First-principles data

With derived from HSE06 and from an estimate of the branch point (r2SCAN), we obtain for chalcopyrite CdSiAs₂ a shifted charge neutrality level (CNL) above the VBM of 0.41 eV. With derived from HSE06 and from an estimate of the branch point (r2SCAN), we obtain for As2 Ba1 P1 (C2/m) a shifted charge neutrality level (CNL) above the VBM of 0.278 eV. Calculations on Cd2 S3 Zn1 (Imm2) with derived from HSE06 and from an estimate of the branch point (r2SCAN) yield a shifted charge neutrality level (CNL) above the VBM of 1.778 eV. Calculations on As1 Ca3 Cl3 (Pm3̄m) with derived from HSE06 and from an estimate of the branch point (r2SCAN) yield a shifted charge neutrality level (CNL) above the VBM of 0.753 eV.